The Si_Mo–F_Mo pair (with F off-center) in Mo (space group Im3̄m) (supercell size: 108 sites) was studied in PBEsol on rescaled r2SCAN geometries (remark: not checked against measurements; may include binding to the vacancy beside F; only an order of magnitude, with no vibrational entropy), where its log₁₀ K_pair at 100 °C (dilute-limit equilibrium ratio of pair concentration to the product of isolated-solute concentrations, all per host atom) equals 5.0 and its log₁₀ K_pair at 400 °C (dilute-limit equilibrium ratio of pair concentration to the product of isolated-solute concentrations, all per host atom) equals 3.1.